Simulation summary

formula & symmetry & theory & result \\
\hline
Sr8ZnBi5 & I-4 & r2SCAN+rVV10 & main component Vzz of the EFG tensor at Zn -6.53 ×10²¹ V/m²; EFG asymmetry (Zn) 0.00; magnitude of the Zn quadrupole coupling constant 19.3 MHz; highest Zn NQR frequency 5.78 MHz \\
tetragonal BaGe₂Te₄ & No. 87 & r2SCAN+rVV10 & spectral reflectance R(λ) at 450 nm 39 %; spectral reflectance R(λ) at 550 nm 37 %; spectral reflectance R(λ) at 633 nm 32 %; spectral reflectance R(λ) at 650 nm 32 % \\
tetragonal ZnCuNiNb & No. 99 & r2SCAN meta-GGA & atomic volume 13 Å³ per atom \\
tetragonal AuYO & No. 129 & r2SCAN meta-GGA & lightness (L*) 79; color coordinate a* -4; CIELAB yellow-blue coordinate b* 6; C* 8 \\
YFeF6 & Fm-3m & r2SCAN+U & valence-band separation Ev1 − Ev2 within the VBM spin channel 0.00 eV \\
monoclinic Mg₂K₆O₅ & No. 12 & r2SCAN meta-GGA & shortest Mg–O distance 1.89 Å; shortest K–O distance 2.58 Å \\
RhPdAl & I4mm & r2SCAN meta-GGA & hyperbolic spectral bandwidth Δ(ħω) 0.00 eV; average interband dielectric loss factor ε″ over the 800–2500 nm band 28 \\
monoclinic BiInBa₂P & No. 11 & r2SCAN+rVV10 & density of states at the Fermi energy 0.51 per eV per atom \\